First-principles data

PBEsol gives Al₂GaPAs₂ (No. 119) a formation energy per atom of -0.43 eV/atom.